| Formula | Case | Method | Remark | Effective coordination number of Ti | Maximum atomic displacement of Ti relative to its ideal position [Å] | Average bond length d_av of Nb [Å] | Minimum first-shell bond length R_min of Nb [Å] | Effective coordination number of Nb | Maximum atomic displacement of Nb relative to its ideal position [Å] |
|---|---|---|---|---|---|---|---|---|---|
| perovskite BaTiO3 supercell of 8 formula units with 1 Ti replaced by In and another 1 by Nb | most stable configuration found, cell and ions fully relaxed, Cm symmetry | r²SCAN+rVV10 | not checked against measurements | 4.9 | 0.21 | 1.984 | 1.930 | 5.8 | 0.09 |